Calculated properties

At the HSE06 hybrid DFT level, Cd1 Hg2 Se2 Te1 (No. 36) (remark: doubtful: it includes the strain energy of another functional's geometry) shows a formation energy of -0.41 eV per atom.
At the HSE06 hybrid DFT level, Pd1 Pt2 Ta1 (No. 59) (remark: doubtful: it includes the strain energy of another functional's geometry) shows a formation energy of -0.84 eV per atom.
According to HSE06 hybrid DFT, Y4RhAl (F-43m) has a formation energy of -0.62 eV per atom.
According to PET-MAD-S 1.6 (machine-learned potential), Pd2TeSe6 (P-31m) has a formation energy of -0.16 eV per atom.
According to r2SCAN meta-GGA, Ga6 La1 Pt4 (No. 187) has a formation energy of -0.84 eV per atom.
At the HSE06 hybrid DFT level, Nb2Mo6C3N5 (P3m1) (remark: doubtful: it includes the strain energy of another functional's geometry) shows a formation energy of -0.44 eV per atom.
At the r2SCAN+SOC level, K3 S4 W1 (No. 217) (remark: doubtful: it includes the strain energy of another functional's geometry) shows a formation energy of -1.14 eV per atom.
At the r2SCAN+SOC level, As2 In3 Sb1 (No. 36) (remark: doubtful: it includes the strain energy of another functional's geometry) shows a formation energy of -0.32 eV per atom.